Computed values

[WC] monoclinic Ge4PdPt3 (Pm) (remark: doubtful: it includes the strain energy of another functional's geometry): enthalpy of mixing ΔH_mix from the Pnma end members PtGe and PdGe = -8.637 meV/atom
[r2SCAN+rVV10] orthorhombic Ge2PdPt (Pmn2_1) (remark: doubtful: it includes the strain energy of another functional's geometry): enthalpy of mixing ΔH_mix from the Pnma end members PtGe and PdGe = -14.53 meV/atom